Simulation summary

When an O_i center in Ta4N5 (tantalum nitride) in I4/m (under 1 bar of O2, if no compound forms) is calculated with PBEsol on rescaled r²SCAN geometries (remark: not checked against measurements), the log10 of the solubility in O atoms per host atom (100 °C) is -20.2, the log10 of the solubility in O atoms per host atom (400 °C) is -13.4 and the log10 of the solubility in O atoms per host atom (800 °C) is -10.3.

When an O_i center in Pt-Al compound PtAl2 in Fm-3m (under 1 bar of O2, if no compound forms) is calculated with r²SCAN+rVV10 on rescaled r²SCAN geometries (remark: not checked against measurements; the lowest interstitial has a host atom off its site, which may take a high barrier to reach; in the undisturbed crystal it would dissolve less, bind to vacancies more strongly and perhaps move faster; beyond the dilute limit, so only a formal value), the log10 of the solubility in O atoms per host atom (100 °C) is 29.7, the log10 of the solubility in O atoms per host atom (400 °C) is 15.1 and the log10 of the solubility in O atoms per host atom (800 °C) is 8.4.

When interstitial O in TiC in Fm-3m (O takes a site of C and pushes that atom out, under 1 bar each of H2O and H2, if no compound forms) is calculated with r²SCAN+rVV10 on rescaled r²SCAN geometries (remark: not checked against measurements), the log10 of the solubility in O atoms per host atom (100 °C) is -16.0, the log10 of the solubility in O atoms per host atom (400 °C) is -9.5 and the log10 of the solubility in O atoms per host atom (800 °C) is -6.3.